Task: estimate the r2SCAN+rVV10 result for GeSb$_{3}$Te$_{6}$ (#11).
Answer: heat of formation -0.05 eV/atom

Task: estimate the DFT-r2SCAN result for RbAs (P212121).
Answer: heat of formation -0.57 eV/atom

Task: estimate the DFT-r2SCAN result for Ca$_{2}$ZnO$_{3}$ (#36).
Answer: heat of formation -2.60 eV/atom

Q: What does DFT-r2SCAN give for LaBi$_{2}$O$_{4}$I (#123)?
A: The heat of formation is -2.05 eV/atom.

Task: estimate the DFT-r2SCAN result for Zn$_{2}$TaN$_{3}$ (#36).
Answer: heat of formation -0.68 eV/atom

Q: What does DFT-r2SCAN give for Fe4CoAl (P4/mmm)?
A: The heat of formation is -0.13 eV/atom.

Q: What does DFT-r2SCAN give for Sr$_{3}$MgAu$_{3}$ (#12)?
A: The heat of formation is -0.72 eV/atom.

Task: estimate the DFT-r2SCAN result for ZrP$_{2}$ (#62) (non-spin-polarized).
Answer: heat of formation -1.08 eV/atom

Task: estimate the DFT-r2SCAN result for Zr32C31H (Pm-3m) (no spin).
Answer: heat of formation -1.00 eV/atom

Task: estimate the DFT-HSE06 result for tetragonal perovskite SrTaO$_{2}$N.
Answer: heat of formation -2.44 eV/atom

Q: What does r2SCANh give for Ca$_{7}$GaMo$_{8}$O$_{32}$ (#1)?
A: The heat of formation is -2.60 eV/atom.

Task: estimate the DFT-r2SCAN result for MnCo3Ga2 (P4/nmm).
Answer: heat of formation -0.22 eV/atom

Q: What does r2SCAN+rVV10 give for KTmHgS3 (Cmcm)?
A: The heat of formation is -1.48 eV/atom.

Q: What does DFT-r2SCAN give for Pr$_{2}$NiZn (#38)?
A: The heat of formation is -0.25 eV/atom.

Q: What does DFT-r2SCAN give for Ca$_{3}$Ni$_{3}$Ga$_{8}$ (#71)?
A: The heat of formation is -0.47 eV/atom.

Q: What does r2SCAN+rVV10 give for CaPbTe$_{2}$ (#123)?
A: The heat of formation is -1.20 eV/atom.